Computed values

Q: What does HSE06 give for gold substituting for zinc in sphalerite zinc selenide (charge-state-specific ground-state geometry) (remark: not checked against measurements)?
A: The change in charged-state formation energy at EF = VBM, q = -1, hydrostatic ΔV/V = -1.5% is 34 meV, the change in charged-state formation energy at EF = VBM, q = -1, hydrostatic ΔV/V = +1.5% is -33 meV, the E_f(ε) − E_f(0) for charge state q = -1 with EF at the VBM, biaxial strain ε = -2% in the (001) plane, most favorable orientation is -28 meV, the E_f(ε) − E_f(0) for charge state q = -1 with EF at the VBM, biaxial strain ε = +2% in the (001) plane, most favorable orientation is -139 meV, the change in defect formation energy at -1% strain under uniaxial stress along [110] for charge state -1, most favorable orientation, Fermi level at the VBM is -36 meV and the change in defect formation energy at +1% strain under uniaxial stress along [110] for charge state -1, most favorable orientation, Fermi level at the VBM is -36 meV.

Q: What does transition-state theory on r2SCAN+rVV10 give for the reaction Si-H + HBr → Si-Br + H2 of one molecule with one Si-H bond in Si52N56H16 model of Si-rich a-SiN:H with 13% hydrogen content (typical Si–H bond (1.48 Å), Si coordinated by 1 H + 2 N + 1 Si, leaving H bonded to 1 Si) (remark: not checked against measurements; the glass is a bond-switching model; other bonds change too; may be several orders of magnitude too high; the highest of 3 saddles; rough, as the saddle's unstable mode wasn't resolved; a higher saddle may lie on the way; no tunnelling or back reaction)?
A: The decadic logarithm of the rate in s⁻¹, normalised per bond, with the dissolved molecules in equilibrium with 1 bar of gas at 25 °C is -26.9.

Task: estimate the r2SCAN+rVV10 result for a slab model of the tetragonal ZrO2 (101) surface (P42/nmc, free-standing, 5 cation layers) (indices w.r.t. 3.6×3.6×5.2 Å cell, O swapped for 2 F on both sides, 4× per side per 45 Å²) (remark: not checked against measurements; it may have no barrier to the lower form; only metastable).
Answer: surface stress fxx (x along the 7.19 Å cell edge, tensile > 0) -1.50 N/m, surface stress τ transverse to the 7.19 Å unit-cell edge (τ > 0 tensile) -0.18 N/m and surface shear stress magnitude along the 7.19 Å cell vector 0.01 N/m

Q: What does RPBE on rescaled r2SCAN geometries give for the bound Br–vacancy pair, with the vacancy on the N site, in tungsten mononitride (WN) (Pm-3m) (remark: not checked against measurements; the lowest interstitial has a host atom off its site, which may take a high barrier to reach; in the undisturbed crystal it would dissolve less, bind to vacancies much more strongly and perhaps move faster; the small cell strains the interstitial, raising its energy; the small cell strains the trapped impurity, raising its energy)?
A: The log10 of the vacancy concentration per host atom required to trap 50% of the Br at 100 °C is -37.2, the log10 of the vacancy concentration per host atom required to trap 50% of the Br at 400 °C is -20.3 and the log10 of the vacancy concentration per host atom required to trap 50% of the Br at 800 °C is -12.4.

Q: What does PBEsol on r2SCAN+rVV10 geometries give for perovskite-type BaZrO3 with 2 La and 1 vacancy, both on the Ba sublattice, per 8 formula units (lowest in energy of the configurations tested, no applied stress, space group Pm, referred to pseudocubic axes a ≤ b ≤ c) (remark: not checked against measurements)?
A: The mean Born effective charge Z*aa of Zr is 6.01 e, the mean Zr BEC along b is 5.84 e, the Born effective charge along c averaged over all Zr ions is 6.01 e, the mean Born effective charge Z*aa of O is -2.89 e, the mean O BEC along b is -2.87 e and the Born effective charge along c averaged over all O ions is -2.91 e.

Q: What does RPBE on r2SCAN geometries give for Zr-site B in amorphous Ru50Zr50 (mean of the per-site values) (remark: not checked against measurements; a learned potential made the glass; only 1 site gave a value)?
A: The E_sub (vs. bulk B and bulk Zr) is 1.77 eV.

Q: What does r2SCAN with HSE06 band edges give for selenium substituting for fluorine in rhombohedral yttrium oxyfluoride (R-3m) (chemical potentials referenced to the elemental phases) (remark: not checked against measurements)?
A: The defect formation energy at mid-gap is 7.89 eV and the defect charge state q (EF at midgap) is -1 e.

Task: estimate the r2SCAN+rVV10 + harmonic transition-state theory result for the oxygen vacancy near the interface between amorphous Al2O3 and SnO(001) (1.7 Å into the amorphous Al2O3 from interface 1, total charge 0, reaction: the O vacancy + H2 → 2 H on its cations) (remark: one path at one site in one model; only H's modes are counted; no tunnelling; not checked against measurements).
Answer: ratio of forward rate constants for H and D, kf(H)/kf(D), at 125 °C 2.8, ratio of forward rate constants for H and D, kf(H)/kf(D), at 400 °C 2.3, kr,H/kr,D at 125 °C 2.5 and kr,H/kr,D at 400 °C 1.8